DFT results

hexagonal Rh₃Cu in #187 by DFT-LDA -> density of states within about 0.2 eV of the Fermi level 1.471 states/eV per atom, mean Fermi velocity 3.131 10⁵ m/s